crystal, space group, case, theory, time of maximum potential energy [fs], PKA displacement magnitude Δr at maximum E_pot [Å], minimum B–B pair separation r_min attained in the simulation box [Å], minimum B–N distance reached in the cell [Å], minimum N–N pair separation r_min attained in the simulation box [Å]
BN, F-43m, "recoiling B atom, bonded to 4 N, 184-atom cell at 0 K, kicked along [-1 1 0.2], 43° from pointing at a bonded neighbour, on a line that passes 0.3 Å from the B atom 2.5 Å ahead, one trajectory after a recoil of 117 eV", r²SCAN molecular dynamics, 33.9, 3.95, 0.83, 0.81, 1.20